Q: What does PBE0-D3(BJ) on r²SCAN+rVV10 geometries give for the reaction Si-Si + HBr → Si-Br + H-Si of one molecule with one Si-Si bond in a-Si:H with C_H = 10 at.% (simulation cell: H₁₂Si₁₀₈) (one scissile bond of 2.43 Å, chosen for a low-energy TS, Si under attack linked to 4 Si, leaving-group Si linked to 4 Si at 94°, 104° and 126° to the scissile bond) (remark: a learned potential made the glass)?
A: The calculated E_g (Γ point, unreacted cell without the molecule) is 2.33 eV, the calculated cell bandgap at the Γ point with the molecule adjacent, prior to reaction is 2.35 eV, the calculated HOMO–LUMO gap of the transition-state cell at Γ is 2.36 eV and the calculated supercell band gap at Γ in the product state is 2.35 eV.

Q: What does PBE0-D3(BJ) on r²SCAN+rVV10 geometries give for the reaction Si-C + CH3OH → Si-OCH3 + H-C of one molecule with one Si-C bond in amorphous SiBCN with 8% H (modelled as Si28B24N54C8H10) (at one 1.9 Å bond picked as typical, with the attacked Si bonded to 3 N and 1 C, and the leaving C to 2 B and 2 Si at angles of 99°, 107° and 119° to the bond) (remark: the glass is a bond-switching model; this glass's gap and easiest reactions may be those of defects)?
A: The calculated E_g (Γ point, unreacted cell without the molecule) is 4.09 eV, the calculated cell bandgap at the Γ point with the molecule adjacent, prior to reaction is 4.04 eV and the calculated supercell band gap at Γ in the product state is 4.01 eV.

Task: estimate the PBE0-D3(BJ) on r²SCAN+rVV10 geometries result for the reaction Zr-O + H2 → Zr-H + H-O of one molecule with one Zr-O bond in amorphous phase of Zr₂Al₂O₇ (reaction at one typical 2.17 Å bond, where the attacked Zr has 7 O ligands and the departing O binds 1 Al and 2 Zr at 97° and 107° to that bond) (remark: a learned potential made the glass; the attacked bond doesn't fully break).
Answer: calculated HOMO–LUMO gap of the transition-state cell at Γ 5.29 eV and calculated supercell band gap at Γ in the product state 5.34 eV

Task: estimate the PBE0-D3(BJ) on r²SCAN+rVV10 geometries result for the reaction P-O + HBr → P-Br + H-O of one molecule with one P-O bond in B/P co-doped amorphous silica (3 B and 2 P per 14 Si, Si₂₈B₆P₄O₇₅ supercell) (scissile P–O bond of 1.58 Å, picked for low TS and product energy, attacked P bound to 4 O, leaving O bound to 1 P and 1 Si at an angle of 137° to the bond) (remark: the glass is a bond-switching model; the highest of 2 saddles; a higher saddle may lie on the way).
Answer: calculated HOMO–LUMO gap of the transition-state cell at Γ 7.14 eV

Task: estimate the PBE0-D3(BJ) on r²SCAN+rVV10 geometries result for the reaction Ta-O + HCl → Ta-Cl + H-O of one molecule with one Ta-O bond in amorphous phase of Ta₂O₅ (attack on Ta bonded to 5 O, cleaving one 1.92 Å bond to O that bridges 2 Ta at 132°, site chosen for low product energy) (remark: a learned potential made the glass).
Answer: calculated E_g (Γ point, unreacted cell without the molecule) 5.52 eV

Task: estimate the PBE0-D3(BJ) on r²SCAN+rVV10 geometries result for the reaction Ge-Se + HF → Ge-F + H-Se of one molecule with one Ge-Se bond in amorphous phase of GeSe (single bond of length 2.37 Å chosen for a low saddle-point energy, nearest neighbours 2 Se and 2 Ge for the attacked Ge and 2 Ge for the leaving Se, angle at the latter 113°) (remark: a learned potential made the glass; the highest of 2 saddles; the attacked bond doesn't fully break).
Answer: calculated HOMO–LUMO gap of the transition-state cell at Γ 2.00 eV

Task: estimate the r²SCAN+rVV10 result for the reaction Nb-O + NH3 → Nb-NH2 + H-O of one molecule with one Nb-O bond in amorphous phase of Nb₂O₅ (one typical bond, r = 2.01 Å, θ(Nb–O–Nb) = 105°/124° to it, nearest neighbors of attacked Nb: 5 O, of leaving O: 3 Nb) (remark: a learned potential made the glass).
Answer: calculated E_g (Γ point, unreacted cell without the molecule) 3.07 eV, calculated cell bandgap at the Γ point with the molecule adjacent, prior to reaction 3.15 eV, calculated HOMO–LUMO gap of the transition-state cell at Γ 2.90 eV and calculated supercell band gap at Γ in the product state 2.76 eV

Task: estimate the PBE0-D3(BJ) on r²SCAN+rVV10 geometries result for the reaction Zn-O + H2 → Zn-H + H-O of one molecule with one Zn-O bond in amorphous phase of InGaZnO₄ (Zn–O scission at a site chosen as representative, 1.99 Å bond, target Zn bound to 4 O, leaving-group O shared by 3 Zn and 1 In at 107°, 108° and 126° to the cleaved bond) (remark: a learned potential made the glass).
Answer: calculated E_g (Γ point, unreacted cell without the molecule) 3.24 eV and calculated cell bandgap at the Γ point with the molecule adjacent, prior to reaction 3.31 eV

Task: estimate the PBE0-D3(BJ) on r²SCAN+rVV10 geometries result for the reaction Si-O + HCl → Si-Cl + H-O of one molecule with one Si-O bond in bond-switch-generated a-SiO₂ of normal density (one site chosen for a low-lying TS, d(Si–O) = 1.64 Å, ∠Si–O–Si = 113°, 4 O on the attacked Si, 2 Si on the leaving O) (remark: the glass is a bond-switching model).
Answer: calculated E_g (Γ point, unreacted cell without the molecule) 8.31 eV, calculated cell bandgap at the Γ point with the molecule adjacent, prior to reaction 7.82 eV, calculated HOMO–LUMO gap of the transition-state cell at Γ 6.91 eV and calculated supercell band gap at Γ in the product state 8.17 eV